First-principles data

Crystal; Space group; Method; Energy of formation [eV/atom]
BaAl2Te4; I422; HSEsol; -1.1